Experimentally, bulk PbSeO3 (P21/m) has a band gap of 3.17 eV. HSE06@PBE gives a sheet of molybdomenite (PbSeO3) (1 layer thick) a calculated bandgap of 4.78 eV. WC predicts that the (110) surface of pyrite-type ZnSe2 (space group Pa-3) (9.0 Å film) has a conduction band minimum below the vacuum level of 4.36 eV. rev-vdW-DF2 predicts that NbP(110) (space group I4_1md) (thickness t = 7.1 Å) has an E_vac − E_F of 4.18 eV. HSE06 hybrid DFT predicts that ordered InP0.5As0.5(11-20) (space group R3m) (thickness t = 6.4 Å) has an ionisation energy of 5.43 eV.